Calculated properties

## SiO2 on Si(001), added C atom (bonded to 1 H at 1.11 Å and 3 Si at 1.95 to 1.96 Å; 4.0 Å into the Si from the interface) at C on Si's site with added H (charge 0; spin moment 1 μB; 3.7 Å into the Si from the interface) in a stack
PBEsol ΔSCF on HSE06 geometries results
remark: atoms' shifts narrowly missed their lab check; one small model of the interface; the mean of any spin-split line
core-level C 1s binding energy (from the valence band maximum of Si, calibrated to one measured line): 283.77 eV